crystal; space group; system; theory; CBM effective mass [m₀]
I7Nb3Te; P3m1; uniaxial strain ε = +1.6% along [11-20]; rev-vdW-DF2; 0.82
wolframite-type MgO4W; -; (001) biaxial strain, ε_∥ = +1%, ε_⊥ = 0; hybrid DFT (HSE06); 2.11